formula & symmetry & system & theory & remark & substitution energy [eV] \\
\hline
LaCu₂Ga₃ & P6/mmm & Pb-for-Ga substitution, 1 out of 18 & vdW-DF-cx & doubtful: it includes the strain energy of another functional's geometry & 1.3 \\
BaPdSi3 & I4mm & Sn substituting for Si (5-fold site), 1 in 15 & GGA-PBEsol & - & 0.0 \\
InAl2P2As & P63mc & Ge substituting for As, 1 in 8 & PBEsol+D3 & doubtful: it includes the strain energy of another functional's geometry & 1.0 \\
GeC & P3m1 & N-for-C substitution (site 4 of 5), 1 out of 15 & GGA-PBEsol & - & 0.2 \\
Ta₃B₄ & Immm & Br-for-B substitution (3-fold site), 1 out of 20 & r²SCAN & - & 11.1 \\
Hf₃Zr₂Ge₃ & P6₃/mcm & In-for-Ge substitution, 1 out of 12 & r2SCAN+SOC & doubtful: it includes the strain energy of another functional's geometry & 1.6 \\
MgCd₂S₂Te & P3m1 & I-for-S substitution (next to 1 Cd and 3 Mg), 1 out of 18 & LDA & doubtful: it includes the strain energy of another functional's geometry & 1.1 \\
Sr₃Au₂Al₇ & C2/m & In-for-Al substitution (7-fold site), 1 out of 21 & MACE-MPA-0 (machine-learned potential) & - & 0.1 \\
Ta₂W₃S₈Se₂ & P1 & vanadium-for-Ta substitution (site 2 of 2), 1 out of 4 & r2SCAN+D3(BJ) & - & 0.7 \\
Mg₃CdZn₂S₆ & R3m & P-for-S substitution (site 5 of 6), 1 out of 18 & r²SCAN & - & 2.6 \\
PtNiCu2 & I4/mmm & Co substituting for Ni, 1 in 8 & HSE & doubtful: the cells may be in different spin or electronic states, so their differences needn't come from the stated change & -4.5 \\
Mg3Y2Cu & R-3m & Co substituting for Cu, 1 in 4 & GGA-PBEsol & doubtful & 0.7 \\
Co₂HfSi₂ & I4/mmm & Pt-for-Co substitution, 1 out of 10 & GGA-PBEsol & - & 0.1 \\
Sr₂Pd₄P₃ & I4̄m2 & Te-for-P substitution (4-fold site), 1 out of 15 & MACE-MPA-0 (machine-learned potential) & - & 0.4 \\
TiTa₃Co₈ & P4̄m2 & W-for-Ta substitution (next to 12 Co and 4 Ta), 1 out of 6 & GGA-PBEsol & - & 0.7 \\
ZrTiPd₂Cu₂In₂ & P4̄m2 & Cd-for-In substitution (14-fold site), 1 out of 8 & r²SCAN & - & 0.6 \\